Crystal & Space group & Case & Functional & Computed energy gap [eV] \\
\hline
AuLaO (11-20) & R-3m, rhombohedral & 6.1 Å film & HSE06 hybrid DFT & 1.31 \\
Ni3Co8Fe & P-31m, trigonal & - & r2SCAN+rVV10 & 0.00 \\
SnIrHf & - & film, in (110) orientation,, about 9 Å thick & BEEF-vdW & 0.00 \\
Zn2Ag2Ca & I4/mmm, tetragonal & - & HSE06 hybrid DFT & 0.00 \\